Relaxed structures from a DFT study of these cases, among others:
- tricarbonyl(trimethylenemethane)ruthenium adsorbed on a full inhibitor layer of aniline (bound by aniline + OH* → C6H6N* + H2O; 3.6 per nm²) on wurtzite CoO(0001) with 5.7 bridging OH per nm² (a model of cobalt's native oxide)
- the reaction Ru(tmm)(CO)3 → C7H5O3Ru* + H* (by C-H scission, and then H2O leaves to the gas; Ru(tmm)(CO)3 = tricarbonyl(trimethylenemethane)ruthenium) at a full inhibitor layer of aniline (bound by aniline + OH* → C6H6N* + H2O; 3.6 per nm²) on wurtzite CoO(0001) with 5.7 bridging OH per nm² (a model of cobalt's native oxide)
- the reaction Ru(tmm)(CO)3 → Ru(tmm)(CO)2* + CO (Ru(tmm)(CO)3 = tricarbonyl(trimethylenemethane)ruthenium) at a full inhibitor layer of aniline (bound by aniline + OH* → C6H6N* + H2O; 3.6 per nm²) on wurtzite CoO(0001) with 5.7 bridging OH per nm² (a model of cobalt's native oxide)
- the reaction O-H* + Ru(tmm)(CO)3 → O-Ru(CO)3(tmm·H)* (Ru(tmm)(CO)3 = tricarbonyl(trimethylenemethane)ruthenium) at a full inhibitor layer of aniline (bound by aniline + OH* → C6H6N* + H2O; 3.6 per nm²) on wurtzite CoO(0001) with 5.7 bridging OH per nm² (a model of cobalt's native oxide)
- the reaction [C6H6N]* + Ru(tmm)(CO)3 → [C6H6N]Ru(tmm)(CO)2* + CO (Ru(tmm)(CO)3 = tricarbonyl(trimethylenemethane)ruthenium) at a full inhibitor layer of aniline (bound by aniline + OH* → C6H6N* + H2O; 3.6 per nm²) on wurtzite CoO(0001) with 5.7 bridging OH per nm² (a model of cobalt's native oxide)
- tricarbonyl(trimethylenemethane)ruthenium adsorbed on a full inhibitor layer of aniline (bound by aniline + OH* → C6H6N* + H2O; 3.6 per nm²), less one molecule per cell, on wurtzite CoO(0001) with 5.7 bridging OH per nm² (a model of cobalt's native oxide)
- the reaction O-H* + Ru(tmm)(CO)3 → O-Ru(CO)3(tmm·H)* (Ru(tmm)(CO)3 = tricarbonyl(trimethylenemethane)ruthenium) at a full inhibitor layer of aniline (bound by aniline + OH* → C6H6N* + H2O; 3.6 per nm²), less one molecule per cell, on wurtzite CoO(0001) with 5.7 bridging OH per nm² (a model of cobalt's native oxide)
- the reaction Ru(tmm)(CO)3 → C7H5O3Ru* + H* (by C-H scission, and then H2O leaves to the gas; Ru(tmm)(CO)3 = tricarbonyl(trimethylenemethane)ruthenium) at a full inhibitor layer of aniline (bound by aniline + OH* → C6H6N* + H2O; 3.6 per nm²), less one molecule per cell, on wurtzite CoO(0001) with 5.7 bridging OH per nm² (a model of cobalt's native oxide)

They can include metastable forms and reference structures, such as a clean host or a free molecule. Learned potentials proposed many of the starting structures, and made any amorphous part.

A slab (C31Co48H42N4O55Ru), relaxed in r2SCAN+rVV10 with the first 40 atoms held:
181
Lattice="12.7368 0 0 -6.3684 11.0304 0 0 0 30" pbc="T T F"
H 1.754 0.906 6
H 8.122 0.905 6.001
H 0.161 3.662 6
H 6.529 3.664 6.001
H -1.429 6.42 6.001
H 4.937 6.42 6
H -3.023 9.176 6.001
H 3.343 9.177 6.001
O 1.616 0.841 6.953
O 7.983 0.842 6.953
O 4.662 0.851 7.036
O 11.029 0.853 7.035
O 0.023 3.599 6.952
O 3.07 3.609 7.035
O 6.391 3.6 6.953
O 9.437 3.61 7.036
O -1.568 6.356 6.953
O 1.477 6.366 7.035
O 4.799 6.357 6.953
O 7.845 6.368 7.035
O -3.161 9.113 6.953
O -0.115 9.124 7.035
O 3.206 9.114 6.953
O 6.253 9.125 7.036
Co -0.131 1.685 7.573
Co 6.237 1.686 7.574
Co -1.722 4.443 7.574
Co 4.645 4.444 7.575
Co -3.314 7.199 7.574
Co 3.053 7.201 7.575
Co -4.906 9.958 7.574
Co 1.461 9.959 7.574
Co 3.227 1.888 7.74
Co 9.595 1.89 7.74
Co 1.635 4.645 7.739
Co 8.002 4.647 7.74
Co 0.044 7.403 7.741
Co 6.411 7.405 7.74
Co -1.549 10.16 7.74
Co 4.818 10.162 7.739
O -0.045 1.853 9.539
O 6.387 1.875 9.498
O 4.679 4.497 9.54
O 3.203 7.331 9.485
O -3.175 7.365 9.546
O -4.776 10.149 9.542
O 1.491 10.054 9.528
O -1.674 4.597 9.558
O 3.132 1.818 9.708
O 9.532 1.849 9.664
O 1.576 4.571 9.679
O 7.908 4.621 9.678
O -0.073 7.335 9.715
O 6.342 7.38 9.678
O -1.581 10.092 9.701
O 4.778 10.111 9.657
Co 4.751 6.349 10.123
Co 3.137 9.183 10.083
Co 7.931 0.882 10.159
Co 4.814 0.952 10.224
Co -0.078 3.686 10.209
Co 6.306 3.674 10.245
Co 1.596 6.45 10.197
Co 1.496 0.923 10.296
Co 11.114 0.928 10.313
Co 7.97 6.477 10.277
Co -3.228 9.192 10.258
Co 6.39 9.248 10.322
Co 3.123 3.649 10.417
Co 9.483 3.677 10.362
Co -1.674 6.393 10.351
Co -0.022 9.166 10.434
O 3.206 9.06 11.981
O 7.996 0.71 12.056
O 4.846 6.186 12.054
O 1.746 6.51 12.119
O 11.058 0.807 12.227
O 4.957 1.063 12.155
O 0.021 3.735 12.163
O 6.34 3.664 12.184
O 7.947 6.568 12.23
O -3.153 9.179 12.204
O 1.442 1 12.292
O 9.313 3.619 12.285
O 6.453 9.318 12.26
O 2.987 3.649 12.43
O -1.644 6.288 12.353
O -0.043 9.106 12.473
Co 3.387 7.307 12.665
Co 6.266 7.397 12.683
Co 3.185 1.757 12.787
Co 6.631 1.836 12.807
Co -0.205 1.894 12.784
Co -1.72 4.369 12.791
Co 1.705 9.972 12.774
Co -1.616 10.241 12.82
Co 4.718 4.458 12.857
Co 7.84 4.731 12.91
Co 0.037 7.175 12.903
Co 1.441 4.777 12.988
Co -3.185 7.385 12.998
Co 4.7 10.012 12.951
Co -4.675 10.204 13.019
Co 9.424 1.622 13.243
O 3.451 0.2 14.013
O 4.76 8.065 13.958
O 11.126 2.694 14.091
O 3.116 10.663 14.108
N 7.769 2.133 14.482
N 0.801 6.111 14.478
H 7.146 8.448 14.475
H 5.615 3.147 14.588
H 1.692 6.594 14.615
H 7.89 3.124 14.699
N 7.285 5.245 14.734
H 0.489 10.647 14.798
N -3.12 7.654 14.938
H 4.768 7.813 14.889
H 3.362 0.154 14.972
H -1.473 2.753 15.041
C 5.172 4.063 14.975
C -4.987 9.159 15.033
H -1.427 4.793 15.126
H 7.816 6.027 15.114
H 3.009 10.572 15.061
H 6.172 10.617 15.127
C 6.064 5.142 15.3
H 3.296 3.09 15.365
H -2.305 7.341 15.456
C -3.728 8.7 15.533
C -5.579 10.34 15.499
C 3.903 3.967 15.579
C 6.942 0.187 15.722
C 7.411 1.511 15.678
C 0.163 6.1 15.726
C -1.006 5.363 15.947
C 5.574 6.092 16.242
C 3.442 4.935 16.445
C 1.415 0.078 16.475
H 6.232 6.904 16.547
H 1.548 7.473 16.645
C -3.2 9.421 16.634
H 0.986 1.011 16.817
C 4.309 5.986 16.783
C 0.652 6.875 16.793
H 11.176 0.124 16.894
C 7.459 2.216 16.896
H 7.793 3.249 16.884
H 2.459 4.866 16.892
H -0.142 9.596 16.91
C 0.195 10.626 16.919
H -2.296 9.056 17.109
C -3.788 10.599 17.067
C -1.653 5.384 17.175
H -2.565 4.811 17.303
H 9.394 0.181 17.38
H 3.979 6.734 17.495
C 4.008 10.773 17.517
H 6.268 9.337 17.76
H 3.048 0.119 17.877
C 0.005 6.892 18.02
C 4.11 9.439 18.026
C 6.608 0.31 18.112
C 7.053 1.63 18.085
C -1.152 6.146 18.226
C 5.431 9.003 18.361
H 0.41 7.498 18.823
H 2.104 9.489 18.842
H 5.549 8.051 18.866
H 7.083 2.21 19
C 3.099 9.082 18.974
H -0.074 10.884 19.044
H -1.655 6.161 19.184
H 3.175 8.13 19.487
C -0.27 0.748 19.633
O 0.638 1.442 19.578
Ru 4.59 10.604 19.681
C 9.727 0.845 20.41
O 8.987 1.595 20.855
C 5.021 9.765 21.342
O 5.278 9.221 22.315

A slab (C31Co48H42N4O55Ru), relaxed in r2SCAN+rVV10 with the first 40 atoms held:
181
Lattice="12.7368 0 0 -6.3684 11.0304 0 0 0 30" pbc="T T F"
H 1.754 0.906 6
H 8.122 0.905 6.001
H 0.161 3.662 6
H 6.529 3.664 6.001
H -1.429 6.42 6.001
H 4.937 6.42 6
H -3.023 9.176 6.001
H 3.343 9.177 6.001
O 1.616 0.841 6.953
O 7.983 0.842 6.953
O 4.662 0.851 7.036
O 11.029 0.853 7.035
O 0.023 3.599 6.952
O 3.07 3.609 7.035
O 6.391 3.6 6.953
O 9.437 3.61 7.036
O -1.568 6.356 6.953
O 1.477 6.366 7.035
O 4.799 6.357 6.953
O 7.845 6.368 7.035
O -3.161 9.113 6.953
O -0.115 9.124 7.035
O 3.206 9.114 6.953
O 6.253 9.125 7.036
Co -0.131 1.685 7.573
Co 6.237 1.686 7.574
Co -1.722 4.443 7.574
Co 4.645 4.444 7.575
Co -3.314 7.199 7.574
Co 3.053 7.201 7.575
Co -4.906 9.958 7.574
Co 1.461 9.959 7.574
Co 3.227 1.888 7.74
Co 9.595 1.89 7.74
Co 1.635 4.645 7.739
Co 8.002 4.647 7.74
Co 0.044 7.403 7.741
Co 6.411 7.405 7.74
Co -1.549 10.16 7.74
Co 4.818 10.162 7.739
O 6.3 1.833 9.512
O -0.066 1.896 9.509
O 4.658 4.517 9.531
O -1.691 4.602 9.544
O 3.199 7.423 9.5
O -4.743 10.118 9.538
O -3.213 7.326 9.555
O 1.548 10.054 9.559
O 3.126 1.827 9.692
O 9.486 1.863 9.655
O 1.573 4.606 9.676
O 7.862 4.604 9.677
O -0.058 7.355 9.702
O 6.359 7.351 9.669
O -1.566 10.065 9.705
O 4.783 10.081 9.683
Co 7.877 0.888 10.146
Co 4.724 6.38 10.084
Co 1.48 0.931 10.194
Co 11.1 0.939 10.183
Co 6.262 3.647 10.236
Co -0.085 3.727 10.203
Co 1.612 6.487 10.202
Co 4.748 0.901 10.289
Co 9.463 3.705 10.333
Co -1.66 6.406 10.322
Co -3.189 9.144 10.272
Co 3.147 9.205 10.284
Co 6.419 9.199 10.282
Co 3.109 3.657 10.407
Co 7.948 6.44 10.351
Co 0.007 9.176 10.462
O 4.837 6.217 11.993
O 7.918 0.919 12.06
O 11.035 0.871 12.109
O 1.302 0.963 12.145
O 0.007 3.766 12.136
O 1.837 6.61 12.108
O 4.7 0.942 12.225
O 6.244 3.593 12.167
O -3.105 9.063 12.231
O 6.464 9.189 12.245
O 9.325 3.68 12.269
O -1.536 6.327 12.277
O 7.917 6.465 12.304
O 3.272 9.235 12.268
O 2.94 3.615 12.402
O 0.048 9.179 12.467
Co -4.65 10.149 12.734
Co 2.998 1.714 12.831
Co 6.37 1.77 12.821
Co -0.23 1.933 12.78
Co -1.702 4.466 12.832
Co 4.659 4.502 12.796
Co 6.271 7.3 12.822
Co 3.478 7.361 12.768
Co 4.872 10.162 12.84
Co 1.453 4.811 12.917
Co 0.102 7.229 12.893
Co 1.717 10.221 12.908
Co 9.487 1.792 12.977
Co 7.757 4.611 12.982
Co -3.16 7.272 13.021
Co -1.658 10.161 13.08
O 2.89 0.088 14.023
O -1.587 2.798 14.022
O 4.857 7.69 14.192
O 8.946 0.398 14.446
H 4.952 3.27 14.393
N 0.895 6.052 14.403
H 1.735 6.636 14.47
H 0.058 10.034 14.59
C 5.581 10.297 14.575
H 8.066 0.85 14.652
N 6.589 1.618 14.774
N 7.241 4.658 14.849
N -2.847 6.681 14.803
C 4.834 4.217 14.937
H 10.981 2.626 14.958
H -2.015 6.122 14.978
H 4.882 7.154 14.996
H -3.433 11.016 14.981
H -4.819 8.405 15.114
H 6.757 2.519 15.216
C -0.733 10.479 15.197
H 2.736 3.848 15.263
O 6.466 10.216 15.29
H 7.963 5.078 15.429
C 5.758 0.829 15.516
C 6.043 4.797 15.455
H 0.135 3.762 15.619
C 3.61 4.381 15.626
C 0.486 5.876 15.749
H -1.562 8.571 15.743
C -3.483 6.968 15.986
C -4.522 7.915 16.037
C -1.536 9.63 15.97
H 3.201 8.771 16.069
H 0.794 7.941 16.203
C 0.145 4.628 16.271
Ru 9.679 0.536 16.61
C 11.436 1.16 16.608
C 5.026 1.311 16.62
C 0.528 6.974 16.614
C 5.924 5.508 16.68
H 1.05 9.834 16.722
C 3.522 5.148 16.764
C 3.685 9.351 16.849
O -0.218 1.482 16.872
H 5.123 2.353 16.903
C 8.892 2.197 17.013
C -2.274 10.135 17.028
H 6.825 5.893 17.135
H 4.702 9.066 17.084
H -2.327 5.606 17.182
C -3.108 6.356 17.198
C 7.625 8.267 17.241
C 4.212 0.462 17.348
H 2.583 5.275 17.282
C 4.708 5.69 17.293
H 6.861 9.032 17.254
O 8.39 3.155 17.414
C 1.588 10.392 17.472
C -0.095 4.488 17.637
H -2.898 9.482 17.621
C 2.887 9.965 17.857
H -0.322 3.508 18.035
C 0.285 6.836 17.969
H 3.66 0.86 18.193
H 4.669 6.251 18.222
H 0.981 10.959 18.167
C -3.709 6.705 18.396
C 8.025 7.673 18.435
C -0.017 5.581 18.491
H 0.341 7.707 18.612
C 3.589 10.93 18.664
H 4.622 10.733 18.928
H -3.389 6.214 19.308
H 9.393 0.471 19.391
H 7.562 7.954 19.372
H -0.197 5.457 19.552

A slab (C30Co48H42N4O54Ru), relaxed in r2SCAN+rVV10 with the first 40 atoms held:
179
Lattice="12.7368 0 0 -6.3684 11.0304 0 0 0 30" pbc="T T F"
H 1.754 0.906 6
H 8.122 0.905 6.001
H 0.161 3.662 6
H 6.529 3.664 6.001
H -1.429 6.42 6.001
H 4.937 6.42 6
H -3.023 9.176 6.001
H 3.343 9.177 6.001
O 1.616 0.841 6.953
O 7.983 0.842 6.953
O 4.662 0.851 7.036
O 11.029 0.853 7.035
O 0.023 3.599 6.952
O 3.07 3.609 7.035
O 6.391 3.6 6.953
O 9.437 3.61 7.036
O -1.568 6.356 6.953
O 1.477 6.366 7.035
O 4.799 6.357 6.953
O 7.845 6.368 7.035
O -3.161 9.113 6.953
O -0.115 9.124 7.035
O 3.206 9.114 6.953
O 6.253 9.125 7.036
Co -0.131 1.685 7.573
Co 6.237 1.686 7.574
Co -1.722 4.443 7.574
Co 4.645 4.444 7.575
Co -3.314 7.199 7.574
Co 3.053 7.201 7.575
Co -4.906 9.958 7.574
Co 1.461 9.959 7.574
Co 3.227 1.888 7.74
Co 9.595 1.89 7.74
Co 1.635 4.645 7.739
Co 8.002 4.647 7.74
Co 0.044 7.403 7.741
Co 6.411 7.405 7.74
Co -1.549 10.16 7.74
Co 4.818 10.162 7.739
O -0.085 1.864 9.529
O 6.316 1.856 9.512
O 4.666 4.549 9.54
O -1.668 4.595 9.542
O 3.21 7.392 9.493
O -4.734 10.132 9.53
O 1.507 10.078 9.539
O -3.206 7.34 9.553
O 3.15 1.835 9.692
O 9.548 1.825 9.669
O 1.554 4.588 9.68
O 7.858 4.613 9.669
O -0.061 7.353 9.7
O 6.355 7.37 9.679
O -1.573 10.083 9.702
O 4.803 10.1 9.68
Co 7.896 0.911 10.133
Co 1.494 0.941 10.189
Co -0.087 3.686 10.231
Co 6.262 3.663 10.248
Co 4.742 6.393 10.156
Co 1.61 6.476 10.18
Co 3.138 9.22 10.157
Co 4.772 0.916 10.295
Co 11.129 0.915 10.345
Co 9.464 3.688 10.278
Co -1.662 6.401 10.304
Co 7.951 6.451 10.328
Co -3.192 9.161 10.274
Co 6.433 9.225 10.297
Co 3.117 3.668 10.39
Co -0.012 9.176 10.447
O 7.925 0.92 12.05
O 1.372 1.027 12.133
O 4.852 6.301 12.091
O 1.791 6.59 12.094
O 3.155 9.225 12.096
O 4.765 0.962 12.234
O 6.233 3.617 12.182
O 0.01 3.73 12.177
O 9.278 3.658 12.196
O -3.105 9.107 12.23
O 11.08 0.781 12.292
O -1.568 6.316 12.271
O 7.93 6.477 12.283
O 6.538 9.268 12.254
O 2.973 3.651 12.388
O -0.023 9.138 12.452
Co -1.737 4.448 12.733
Co 3.389 7.424 12.696
Co 3.065 1.759 12.812
Co 6.421 1.8 12.849
Co 4.665 4.552 12.823
Co 6.339 7.39 12.824
Co -4.626 10.23 12.763
Co 1.639 10.168 12.808
Co -0.159 1.908 12.915
Co 1.464 4.805 12.897
Co 0.07 7.201 12.904
Co 4.796 9.99 12.891
Co 9.477 1.768 12.982
Co 7.766 4.623 12.958
Co -3.16 7.306 12.986
Co -1.649 10.18 13.082
O 2.989 0.134 14.032
O 10.969 2.859 13.978
O 4.814 8.186 13.967
O 8.926 0.121 14.341
H 5.065 3.226 14.409
N 0.873 6.01 14.409
H 8.139 0.687 14.63
H 1.676 6.626 14.57
H 0.136 10.051 14.598
N 6.778 1.635 14.804
N 7.204 4.843 14.808
N -2.934 6.898 14.842
H -4.832 8.741 14.782
H 11.003 2.985 14.93
C 4.858 4.163 14.937
H 4.768 8.26 14.926
H 2.994 0.052 14.993
O 0.018 0.777 15.033
H -2.207 6.244 15.122
H 6.956 2.537 15.241
H 0.284 3.564 15.229
H 2.815 3.585 15.289
H 7.879 5.382 15.344
C -0.591 10.518 15.264
C 5.999 4.893 15.415
C 11.709 0.454 15.464
C 5.943 0.863 15.573
C 3.628 4.218 15.633
C 0.395 5.651 15.688
C -4.653 8.318 15.771
H -1.51 8.647 15.776
C -3.662 7.322 15.916
C 0.124 4.316 15.996
C -1.428 9.699 16.024
Ru 10.056 0.122 16.237
H 2.893 8.377 16.205
H 0.481 7.646 16.481
C 9.616 1.913 16.594
C 5.802 5.664 16.595
C 5.243 1.36 16.691
C 3.466 5.002 16.75
C 0.268 6.605 16.705
C 3.656 8.939 16.737
H 6.656 9.597 16.703
O 9.323 2.976 16.929
H 4.616 8.448 16.857
C 7.382 8.807 16.859
H 5.374 2.399 16.974
H 6.648 6.201 17.004
H 1.205 9.973 17.033
C -2.15 10.225 17.087
C 4.586 5.705 17.233
C -3.461 6.811 17.22
C -0.254 3.942 17.28
H 2.523 5.036 17.277
C 4.398 0.54 17.419
H -2.732 6.021 17.362
H -0.436 2.895 17.5
C 1.991 10.477 17.582
H -2.814 9.596 17.664
C 3.24 9.828 17.774
C -0.098 6.231 17.989
H 4.492 6.291 18.141
C 7.617 8.315 18.142
H 8.039 0.201 18.289
H 3.864 0.953 18.269
C -0.365 4.896 18.285
C -4.172 7.304 18.302
C 4.286 10.675 18.282
H 5.284 10.264 18.375
H -0.182 6.988 18.759
H 10.394 0.401 19.013
H 7.072 8.701 18.995
H -0.651 4.604 19.288
H 8.752 6.89 19.287

A slab (C24Co48H36N4O52), relaxed in r2SCAN+rVV10 with the first 40 atoms held:
164
Lattice="12.7368 0 0 -6.3684 11.0304 0 0 0 27.5" pbc="T T F"
H 1.754 0.906 6
H 8.122 0.905 6.001
H 0.161 3.662 6
H 6.529 3.664 6.001
H -1.429 6.42 6.001
H 4.937 6.42 6
H -3.023 9.176 6.001
H 3.343 9.177 6.001
O 1.616 0.841 6.953
O 7.983 0.842 6.953
O 4.662 0.851 7.036
O 11.029 0.853 7.035
O 0.023 3.599 6.952
O 3.07 3.609 7.035
O 6.391 3.6 6.953
O 9.437 3.61 7.036
O -1.568 6.356 6.953
O 1.477 6.366 7.035
O 4.799 6.357 6.953
O 7.845 6.368 7.035
O -3.161 9.113 6.953
O -0.115 9.124 7.035
O 3.206 9.114 6.953
O 6.253 9.125 7.036
Co -0.131 1.685 7.573
Co 6.237 1.686 7.574
Co -1.722 4.443 7.574
Co 4.645 4.444 7.574
Co -3.314 7.199 7.574
Co 3.053 7.201 7.574
Co -4.906 9.958 7.574
Co 1.461 9.959 7.574
Co 3.227 1.888 7.74
Co 9.595 1.89 7.74
Co 1.635 4.645 7.739
Co 8.002 4.647 7.74
Co 0.044 7.403 7.741
Co 6.411 7.405 7.739
Co -1.549 10.16 7.74
Co 4.818 10.162 7.739
O 6.369 1.848 9.517
O -0.07 1.876 9.521
O 4.671 4.552 9.544
O -3.144 7.362 9.518
O 3.213 7.387 9.496
O -4.829 10.132 9.549
O 1.498 10.069 9.528
O -1.704 4.566 9.56
O 3.149 1.815 9.706
O 9.514 1.849 9.672
O 1.567 4.581 9.678
O 7.909 4.613 9.668
O -0.074 7.303 9.695
O 6.343 7.401 9.678
O -1.603 10.121 9.691
O 4.8 10.091 9.679
Co 3.142 9.218 10.148
Co 1.476 0.936 10.222
Co 7.927 0.893 10.209
Co -0.093 3.697 10.22
Co 6.297 3.678 10.192
Co 4.757 6.405 10.176
Co 1.615 6.467 10.185
Co 7.976 6.489 10.228
Co -3.244 9.185 10.189
Co 11.106 0.923 10.309
Co 4.804 0.952 10.303
Co -1.672 6.36 10.339
Co -0.062 9.139 10.341
Co 3.122 3.655 10.382
Co 9.458 3.666 10.41
Co 6.376 9.217 10.438
O 8.038 0.686 12.13
O 6.321 3.676 12.136
O 4.876 6.293 12.103
O 1.794 6.575 12.095
O 8.039 6.604 12.136
O -3.182 9.168 12.125
O 3.198 9.198 12.098
O 11.097 0.84 12.203
O 1.419 1.054 12.201
O 0.019 3.777 12.167
O 4.933 1.041 12.254
O 9.241 3.646 12.336
O -1.604 6.252 12.315
O 2.999 3.632 12.404
O -0.196 9.019 12.404
O 6.442 9.229 12.408
Co 1.504 9.877 12.452
Co 4.698 4.517 12.712
Co 3.415 7.402 12.714
Co 3.159 1.745 12.81
Co -0.211 1.931 12.785
Co 6.646 1.874 12.778
Co -1.751 4.37 12.813
Co -4.698 10.229 12.762
Co 1.491 4.798 12.93
Co 7.782 4.803 12.879
Co 0.045 7.109 12.91
Co -3.127 7.4 12.949
Co -1.714 10.2 12.895
Co 6.405 7.285 13.038
Co 4.721 10.077 13.098
Co 9.467 1.596 13.379
O 3.15 0.084 14.014
O 11.115 2.766 14.077
O 4.704 8.101 14.066
H 5.342 3.615 14.355
N 0.963 6.035 14.44
H 0.905 10.476 14.41
O 10.089 0.021 14.478
N 7.668 2.081 14.527
N 6.985 5.747 14.484
H 1.75 6.685 14.519
H -4.825 8.994 14.704
N -2.773 7.319 14.829
H 7.724 3.033 14.888
H -1.601 2.797 15.037
C 4.993 4.438 14.994
H 7.685 6.284 14.995
H 4.665 7.936 15.014
H -3.18 11.025 14.974
H -2.07 6.653 15.139
H 3.113 10.594 15.067
C 0.345 10.968 15.207
C 5.919 5.456 15.318
C 6.939 1.31 15.436
H 0.165 3.7 15.36
H 3.181 3.405 15.508
C -4.499 8.766 15.719
H -0.738 9.188 15.723
C 3.849 4.221 15.77
C 0.541 5.763 15.753
C -3.429 7.863 15.901
C -0.557 10.231 15.965
C 0.127 4.479 16.114
C 5.67 6.201 16.49
H 0.928 7.748 16.485
C 6.308 1.867 16.564
H 6.764 10.044 16.59
C 0.59 6.75 16.747
H 6.486 2.91 16.805
H 6.383 6.963 16.789
C -5.158 9.353 16.788
C 3.593 5.002 16.882
C -1.238 10.827 17.023
C 4.53 5.975 17.244
C -3.104 7.537 17.237
C 5.417 1.127 17.328
C -0.245 4.192 17.422
H -2.309 6.821 17.42
H 2.705 4.842 17.479
H -1.953 10.259 17.605
H -0.548 3.184 17.684
C 0.237 6.456 18.055
H 4.367 6.567 18.137
C -4.8 9.04 18.097
H 4.927 1.606 18.168
C -3.775 8.115 18.301
C -0.193 5.178 18.402
H 0.288 7.236 18.807
H -5.314 9.491 18.936
H -3.494 7.839 19.312
H -0.474 4.951 19.423

A slab (C31Co48H42N4O55Ru), relaxed in r2SCAN+rVV10 with the first 40 atoms held:
181
Lattice="12.7368 0 0 -6.3684 11.0304 0 0 0 30" pbc="T T F"
H 1.754 0.906 6
H 8.122 0.905 6.001
H 0.161 3.662 6
H 6.529 3.664 6.001
H -1.429 6.42 6.001
H 4.937 6.42 6
H -3.023 9.176 6.001
H 3.343 9.177 6.001
O 1.616 0.841 6.953
O 7.983 0.842 6.953
O 4.662 0.851 7.036
O 11.029 0.853 7.035
O 0.023 3.599 6.952
O 3.07 3.609 7.035
O 6.391 3.6 6.953
O 9.437 3.61 7.036
O -1.568 6.356 6.953
O 1.477 6.366 7.035
O 4.799 6.357 6.953
O 7.845 6.368 7.035
O -3.161 9.113 6.953
O -0.115 9.124 7.035
O 3.206 9.114 6.953
O 6.253 9.125 7.036
Co -0.131 1.685 7.573
Co 6.237 1.686 7.574
Co -1.722 4.443 7.574
Co 4.645 4.444 7.575
Co -3.314 7.199 7.574
Co 3.053 7.201 7.575
Co -4.906 9.958 7.574
Co 1.461 9.959 7.574
Co 3.227 1.888 7.74
Co 9.595 1.89 7.74
Co 1.635 4.645 7.739
Co 8.002 4.647 7.74
Co 0.044 7.403 7.741
Co 6.411 7.405 7.74
Co -1.549 10.16 7.74
Co 4.818 10.162 7.739
O -0.066 1.877 9.514
O 6.38 1.853 9.51
O 4.691 4.53 9.535
O -1.709 4.604 9.545
O -3.19 7.338 9.532
O 3.208 7.385 9.492
O -4.8 10.131 9.541
O 1.502 10.068 9.552
O 3.151 1.823 9.693
O 9.52 1.836 9.671
O 1.603 4.61 9.671
O 7.899 4.618 9.679
O -0.067 7.356 9.715
O 6.361 7.408 9.682
O -1.559 10.077 9.705
O 4.781 10.094 9.673
Co -0.077 3.727 10.12
Co 4.757 6.392 10.112
Co 1.492 0.937 10.201
Co 4.81 0.932 10.237
Co 7.921 0.88 10.219
Co 6.301 3.663 10.235
Co 1.61 6.492 10.204
Co -3.221 9.17 10.186
Co 3.132 9.213 10.188
Co 11.115 0.918 10.292
Co -1.668 6.404 10.331
Co 7.958 6.471 10.306
Co 3.141 3.659 10.389
Co 9.464 3.668 10.365
Co 6.376 9.244 10.394
Co 0.001 9.171 10.486
O 0.029 3.82 12.049
O 4.886 6.233 12.033
O 7.99 0.818 12.143
O 1.765 6.582 12.126
O -3.183 9.114 12.131
O 3.174 9.132 12.105
O 11.117 0.829 12.212
O 1.412 1.035 12.168
O 4.865 0.999 12.177
O 6.298 3.621 12.17
O 7.949 6.537 12.247
O 9.284 3.59 12.303
O -1.618 6.321 12.307
O 3.006 3.617 12.391
O 6.403 9.318 12.366
O -0.003 9.142 12.534
Co -0.173 1.997 12.671
Co -1.718 4.428 12.712
Co 3.427 7.338 12.669
Co 3.146 1.722 12.789
Co 4.705 4.502 12.791
Co 6.309 7.389 12.806
Co -4.687 10.213 12.762
Co -1.676 10.169 12.812
Co 6.517 1.807 12.863
Co 7.788 4.677 12.933
Co 1.498 4.78 12.882
Co 0.043 7.179 12.946
Co -3.191 7.371 13.011
Co 1.748 10.124 12.994
Co 4.65 10.09 13.086
Co 9.519 1.654 13.164
O 3.121 0.05 13.971
O -1.573 2.833 13.978
O 4.803 7.988 14.042
O 3.157 10.865 14.265
N 0.788 5.873 14.413
H 5.205 3.384 14.457
H -0.135 10.479 14.541
H 1.57 6.488 14.647
N 7.146 5.237 14.699
N 6.958 1.966 14.756
H 3.251 0.008 14.926
H -1.337 3.069 14.882
N -2.894 7.115 14.886
H 4.835 7.528 14.893
C 4.915 4.305 14.976
H 2.8 8.449 14.995
H 7.148 2.91 15.08
H -2.294 6.323 15.103
H -4.515 9.216 15.077
H 0.817 3.333 15.152
H 7.782 5.887 15.153
O 0.245 0.653 15.277
H 2.986 3.502 15.435
C 5.972 5.193 15.358
C -0.488 10.956 15.456
C 11.873 0.597 15.573
C 0.32 5.358 15.649
H 1.189 8.959 15.594
C 6.271 1.256 15.706
C 3.717 4.255 15.708
C 0.425 3.99 15.925
C 2.167 8.57 15.875
C -3.572 7.515 16.01
C -4.4 8.658 16.003
H -1.564 9.219 16.093
C 9.381 2.174 16.153
Ru 10.135 0.369 16.287
H 2.029 7.584 16.334
C -1.264 10.232 16.349
O 9.151 3.268 16.397
H 4.804 8.695 16.402
C 5.706 6.041 16.471
H -0.288 7.25 16.463
C -0.154 6.194 16.666
C 3.485 5.095 16.776
H 6.487 6.717 16.804
C 2.834 9.418 16.902
C 5.893 1.799 16.954
C 4.242 9.349 17.052
H -5.625 10.002 17.119
H 6.185 2.818 17.193
C 0.126 3.484 17.183
C 4.51 5.976 17.154
C -3.487 6.804 17.23
C -5.026 9.1 17.158
H 2.563 5.041 17.339
H -2.919 5.882 17.252
H 0.28 2.43 17.385
H 1.056 10.529 17.361
C 2.101 10.392 17.596
C -1.661 10.8 17.557
C 5.126 1.069 17.849
C -0.44 5.689 17.929
C 10.741 0.893 17.965
H 4.367 6.623 18.014
H 4.692 9.491 18.028
C -0.299 4.333 18.199
H -2.28 10.241 18.248
C -4.123 7.251 18.376
C 7.846 8.414 18.362
H 2.401 10.703 18.589
H -0.788 6.365 18.701
H 4.836 1.53 18.787
O 11.12 1.212 18.999
H -0.513 3.941 19.186
H 8.707 6.675 19.29
H 7.359 8.77 19.261
